| Formula | Space group | System | Method | Remark | Result |
|---|---|---|---|---|---|
| amorphous In-Ga-Zn oxide (In:Ga:Zn = 2:1:3) | - | In atom (bonded to 5 O; 3.07 Å from the defect) at interstitial H (charge -1; as a hydroxyl; nearest metals In at 2.5 Å, Zn at 2.7 Å, In at 2.8 Å, In at 2.8 Å and In at 3.1 Å) | DFT-r2SCAN | such values missed their lab check, which had only other elements; a learned potential made the glass; it may ionize in a larger cell; metals trap two of the electrons, and in HSE06 such forms are almost never as stable as charge +1; includes a lasting rearrangement of the glass; the sign means little, as η is near 1 | indium-115 quadrupolar coupling C_Q -274 MHz; electric field gradient asymmetry parameter 0.94 |
| reaction HBr* + O* → OH* + Br* on Mo/N-terminated β-Mo2N(001) | - | - | harmonic transition-state theory on r2SCAN+rVV10//rev-vdW-DF2 | the same calculation in rev-vdW-DF2 missed its lab check on barriers; no saddle, as the path falls straight to the products | 200 °C forward rate constant per site at unit coverages, log10(k/s⁻¹) 12.6; 300 °C forward rate constant per site at unit coverages, log10(k/s⁻¹) 12.7; 400 °C forward rate constant per site at unit coverages, log10(k/s⁻¹) 12.8; log₁₀(k_−1/s⁻¹), reverse step, per site with θ = 1 for each reacting adsorbate, T = 300 °C -3.7 |
| Ru (0001), bare | - | reaction Hf(NEtMe)4 → Hf(NEtMe)3* + NEtMe* (Hf(NEtMe)4 = tetrakis(ethylmethylamido)hafnium) at a full inhibitor layer of acetylacetone (enol) (bound by Hacac → C5H7O2* + ½ H2; 2.5 per nm²), cell footprint 1.57 nm², gas pressure set to 10 Pa | transition-state theory on r2SCAN+rVV10 | not checked against measurements; the inhibitors move aside, over an unknown barrier; with estimated vibrations | log10 of the first-order pre-exponential factor for reaction of the adsorbed species in s⁻¹ at 250 °C 9.7; base-10 logarithm of the unimolecular rate constant from the adsorbed state in s⁻¹ at 250 °C -5.9 |
| bare NiAl(110) | - | C atom (bonded to H and 2 C; one of 4 alike) of intact adsorbed MgCp2, coverage 1.08 per nm² | r2SCAN ΔSCF on r2SCAN+rVV10 geometries | its lab check passed, but had no case like this; partly dissociated, with a bond stretched by over 18% | C 1s XPS peak position on a Fermi-referenced binding-energy scale calibrated with one measured line 283.89 eV |
| half-Heusler SnCuMg | - | - | DFT-HSE06 | not checked against measurements | ρλ at constant λ 10.7 ×10⁻¹⁶ Ω m² |
| Ca adatom on free-standing monovacancy graphene (one C atom missing) | - | at the top of the penetration barrier | r2SCAN+rVV10 | - | d⊥ from the sheet mid-plane 0.18 Å; QTAIM charge of Ca 1.33 e; local magnetic moment on the Ca atom from Hirshfeld partitioning 0.01 μB; net spin magnetization 0 μB; shortest Ca-C distance 2.01 Å; E_def of the sheet 4.72 eV |
| monoclinic (P21/c) HfO2 with Mg on 3.12% of the cation sites and compensating vacancies on 1.56% of the O sites | - | clamped to the polar phase's (111) plane at -3% biaxial strain, in its own lowest orientation, one quasi-random Hf31MgO63 cell | r2SCAN+rVV10 | not checked against measurements; the monoclinic phase is strongly distorted | shortest lattice parameter of the pseudocubic cell 5.007 Å; length of the middle pseudocubic axis 5.121 Å; longest cell edge in the pseudocubic setting 5.307 Å |
| rutile TiO2 | - | (100) film at -0.5% biaxial strain, space group Pnnm | r2SCAN+rVV10 | not checked against measurements | mean Ti–X distance (X = bonded atom) 1.951 Å; shortest nearest-neighbour bond length at Ti sites 1.941 Å; ECN of Ti 6; maximum Ti displacement from the ideal position 0.00 Å; maximum O displacement from the ideal position 0.02 Å |
| wurtzite zinc(II) oxide | - | Si–vacancy complex (Si_Zn–V_Zn), charge state +2, S = 1, approximately Cs symmetry | DD-PBE0 on HSE06 geometries | - | total spin population on the O atoms 1.95 electrons; total spin population on the Si atoms 0.00 electrons; total spin population on the Zn atoms 0.05 electrons |
| gas-phase reaction ZnH2 + NH3 → ZnH(NH2) + H2 | - | - | ωB97M-V//PBE0-D3(BJ) | not checked against measurements; the barrier from the reactants' complex may be much higher | HTS − ΣH(separated reactants) at 298 K, one step 103.1 kJ/mol; ΔG^‡ at 298 K, 1 bar for one step, referenced to isolated reactants 137 kJ/mol; ΔG^‡ at 500 K, 1 bar for one step, referenced to isolated reactants 160 kJ/mol; ΔG^‡ at 700 K, 1 bar for one step, referenced to isolated reactants 182 kJ/mol |
| zincblende AlN with 16.7% Y cation substitution | - | zero stress, one Al₄₀Y₈N₄₈ special quasirandom structure (SQS) | DFT (LDA) | not checked against measurements | energy relative to the wurtzite phase 78.2 meV per formula unit |
| Al(111) with 0.9 I per nm² on its terrace | - | etch step *AlI + *I → AlI2(g) (the Al is an adatom, and takes I from the terrace), 1.10 nm² cell | RPBE//r2SCAN+rVV10 | not checked against measurements | ΔE_rxn (to adsorbed products) -0.22 eV |
| glassy InGaZnO₄ | - | O atom (bonded to 1 In, 1 Ga and 1 Zn; 3.65 Å from the defect) at interstitial H (charge +1; as a hydroxyl; nearest metals Ga at 2.4 Å, Ga at 2.6 Å, In at 2.7 Å, In at 2.8 Å and In at 2.8 Å) | DFT-r2SCAN | not checked against measurements; a learned potential made the glass; without the cell's charged background, about 0.2 eV higher per unit of positive charge; with the core hole its sign may differ | initial-state chemical shift of the O 1s binding energy from its mean in the defect-free film -0.61 eV; O 1s binding energy shift in the initial-state approximation, relative to the same atom without the defect 0.09 eV |
| carbon-doped oxide (SiCOH) with one CH3 for every three Si (amorphous Si₃₀C₁₀O₅₅H₃₀ model) | - | reaction Si-O + HCl → Si-Cl + H-O of one molecule with one Si-O bond, for the bond that gave the lowest TS in the search | r2SCAN+rVV10 | barely checked against measurements; the glass is a bond-switching model; probably about 0.2 eV too low, to judge by coupled cluster on molecules | activation barrier ΔE‡ referenced to the molecule's most stable precursor state at the bond 1.16 eV |
| AlN with an amorphous structure | - | reaction Al-N + HCl → Al-Cl + H-N of one molecule with one Al-N bond, at one 1.86 Å bond picked for a low transition state and for a low product, with the attacked Al bonded to 4 N, and the leaving N to 4 Al at angles of 86°, 107° and 162° to the bond, in the product | r2SCAN+rVV10 | a learned potential made the glass; other bonds change too; the molecule falls apart with no barrier; the attacked bond doesn't fully break | Al–N distance (attacked atom to leaving atom) 2.00 Å; Al–Cl distance (attacked atom to the molecule's Cl) 2.57 Å; interatomic distance between the reacting molecule's Cl and the migrating H 2.22 Å; r(leaving N···transferred H) 1.04 Å |
| product complex for the gas-phase ligand-exchange reaction HfCl₄ + Si₂H₆ → HfHCl₃ + SiH₃SiH₂Cl | - | total electron spin 0 | ωB97X-D3(BJ) | - | interatomic distance R(Hf-Cl) for the bond cleaved during the reaction 2.75 Å; Mayer bond index of the Hf-Cl bond that the reaction cleaves 0.33; interatomic distance R(Si-H) for the bond cleaved during the reaction 2.42 Å; Mayer bond index of the Si-H bond that the reaction cleaves 0.07; Hf–H separation for the bond created by the reaction 1.87 Å; Mayer bond order of the Hf–H bond formed in the reaction 0.77 |
| Ni2GeP | Pbcm | r2SCAN structure, axes c < b < a | DFT-HSE06 | - | specific Sharvin conductance, (001) plane 0.782 ×10¹⁵ S/m²; specific Sharvin conductance, (100) plane 0.611 ×10¹⁵ S/m²; specific Sharvin conductance, (010) plane 0.766 ×10¹⁵ S/m²; specific Sharvin conductance, (110) plane 0.709 ×10¹⁵ S/m²; specific Sharvin conductance, (101) plane 0.699 ×10¹⁵ S/m²; specific Sharvin conductance, (011) plane 0.721 ×10¹⁵ S/m² |
| RhSi (rhodium monosilicide) | #62 | (102) surface, outer planes as cut: Si/Rh/Si/RhSi at depths of 0.0/0.3/0.4/0.8 Å, axes: 5.6 × 3.1 × 6.4 Å | optB88-vdW//rev-vdW-DF2 | not checked against measurements | E_vac − EF 4.94 eV |
| a-InZnO (In:Zn = 5:1) | - | O atom (bonded to 3 In and 1 Zn; 2.75 Å from the defect) at interstitial H (charge -1; as H on metal; nearest metals In at 1.9 Å, In at 1.9 Å, In at 2.1 Å, In at 3.0 Å and In at 3.2 Å) | DFT-r2SCAN | not checked against measurements; a learned potential made the glass; usually not the lowest form at this charge; without the cell's charged background, about 0.2 eV higher per unit of positive charge; with the core hole its sign may differ | initial-state chemical shift of the O 1s binding energy from its mean in the defect-free film -0.05 eV; O 1s binding energy shift in the initial-state approximation, relative to the same atom without the defect -0.02 eV |
| amorphous SiO₂ with 1.4 × 10¹⁴ free OH groups/cm² | - | etch step (*O)3Si(OH) + HF(g) → (*O)3SiF + H2O(g) (HF replacing OH), Si site with initial Si-O bond lengths of 1.62, 1.63, 1.65 and 1.66 Å, cleavage of the 1.62 Å bond, 1.45 nm² surface cell | rev-vdW-DF2//r2SCAN+rVV10 | not checked against measurements; one patch of a glass that a learned potential made; one site of one small amorphous model; the surface is metastable, as it has a lower form | ΔE_ads prior to reaction (< 0 when bound) -0.43 eV; overall reaction energy (isolated reactants to isolated products) -0.36 eV; reaction energy before product desorption (relative to isolated reactants) -0.45 eV; E_des of the gaseous product 0.09 eV |
| CuAl2 | I4/mcm | randomly placed interstitial C atoms, 11.9 per 100 lattice sites, atoms at rest, averaged over directions | r2SCAN + Kubo-Greenwood on PBEsol geometries | not checked against measurements | residual resistivity ρ0 109 μΩ-cm; ρ_res/c (c = defect concentration) 9.2 μΩ cm per % of sites |
| a-InGaZnO (In:Ga:Zn = 3:1:2) | - | O atom (bonded to 2 In and 2 Zn; 2.77 Å from the defect) at an O vacancy holding two H (charge 0; as two H on metals; the missing O was bonded to 4 In; nearest metals In at 1.9 Å, In at 2.2 Å, In at 2.4 Å, In at 2.4 Å and Ga at 3.4 Å) | LAK on r2SCAN geometries | such values missed their lab check; a learned potential made the glass | ¹⁷O NMR quadrupolar coupling parameter C_Q -1.72 MHz |
| Rh (metallic rhodium) | #225 | Hf_Rh at the (111) CTB | PBEsol on r2SCAN geometries | not checked against measurements | ΔE_seg (site adjacent to the fault plane, nearest position, negative = segregation favored) -0.047 eV; segregation energy at the lowest-energy site near the fault (negative = bound) -0.123 eV |
| tetragonal (P42/nmc) ZrO₂ doped with 12.5 cation% Ce clustered on neighboring cation sites | - | unstrained Zr₂₈Ce₄O₆₄ supercell | DFT-r2SCAN | the same calculation in r2SCAN+rVV10 missed its lab check | relative energy (polar Pca2_1 phase = 0) 12.6 meV per formula unit |
| a-Si₃N₄ with 4.3 NH₂/nm² and 4.3 NH/nm² | - | reaction N-H* + Ta(NMe2)5 → N-Ta(NMe2)4* + HNMe2 (Ta(NMe2)5 = pentakis(dimethylamido)tantalum), surface cell area 1.16 nm² | rev-vdW-DF2//r2SCAN+rVV10 | r2SCAN+rVV10 missed its lab check on barriers; its edge-sharing tetrahedra may be unusually reactive; one patch of a glass that a learned potential made; the slab has a lower form | activation barrier from the adsorbed state 0.65 eV; ETS − E(separated reactants) -0.23 eV |
| gas-phase ligand exchange WH2Cp2 + AlH3 → WH3Cp + AlH2Cp | - | - | ωB97M-V//ωB97X-D3(BJ) | not checked against measurements; one step's saddle wasn't found in DFT; strong spin-orbit coupling is left out | H(TS) − ΣH(isolated starting reactants) at 298 K for step 1 of 2 on the singlet path 72.9 kJ/mol |
| a-InGaZnO (In:Ga:Zn = 5:1:6) | - | Zn atom (bonded to 4 O; 3.95 Å from the defect) at interstitial H (charge +1; as a hydroxyl; nearest metals Zn at 2.5 Å, In at 2.6 Å, In at 2.7 Å, In at 3.1 Å and Ga at 3.2 Å) | HSE06 on r2SCAN geometries | such values missed their lab check; a learned potential made the glass; the sign means little, as η is near 1 | nuclear quadrupole coupling constant C_Q of ⁶⁷Zn -20.7 MHz |
| C15 Rh₂La | #227 | r2SCAN-relaxed structure | HSE06 + Boltzmann transport with a constant mean free path | the same calculation in r2SCAN missed its lab check | low-field ordinary Hall constant at 295 K (positive if hole-like) 2.67 ×10⁻¹⁰ m³/C |
| clean (110) surface of tungsten in comparison with amorphous SiO₂ bearing 4.1 OH per square nanometer | - | initial uptake of bis(cyclopentadienyl)dimethylhafnium after the inhibitor 3-hexyne (100 Pa; a layer with a one-molecule gap in each cell wherever it stays), precursor pressure of 10 Pa | transition-state theory on r2SCAN+rVV10 (no better than guessing on published processes) | this method missed its lab check on sticking probabilities; first steps on ideal surfaces, not a film's selectivity; one patch of a glass that a learned potential made; the slab has a lower form; this approach missed its lab check on selectivity; uptake on W(110) is rough | log10 uptake rate on W(110) minus log10 uptake rate on SiO₂ at 150 °C -28.2; log10 uptake rate on W(110) minus log10 uptake rate on SiO₂ at 250 °C -24.3 |
| the second transition state in the aqueous cleavage of the Si-O bond of SiF3-OSi(OH)2F (a cluster model of SiO2) by acid hydrolysis with H3O⁺ | - | 3 further explicit waters, etchant at 1 mol/L, associative path; at this point: 2 H transfers | B3LYP-D4/C-PCM | - | Si–O distance to the leaving group 1.636 Å; imaginary frequency (absolute value) 352 cm-1 |
| 5-layer stack of BN in Ab Bc Ab Ba Ac stacking | - | stacking listed bottom to top, anions in uppercase | r2SCAN+rVV10 | not checked against measurements | E_CBM(M) − E_vac (top side) -1.074 eV; wavefunction weight on layer 1 from the bottom at the conduction band edge Ec 4 %; wavefunction weight on layer 2 from the bottom at the conduction band edge Ec 30 %; wavefunction weight on layer 3 from the bottom at the conduction band edge Ec 34 %; wavefunction weight on layer 4 from the bottom at the conduction band edge Ec 24 %; wavefunction weight on layer 5 from the bottom at the conduction band edge Ec 8 % |
| an N vacancy near the interface of Si2N2O on Si(001) | - | 3.2 Å into the amorphous Si2N2O from interface 2, at a site bonded to 3 Si | DFT-HSE06 | one site in one model | spin-only total magnetic moment of the supercell, charge state +1 0.00 μB; d_min(Si–Si) across the vacancy, q = +1 2.48 Å |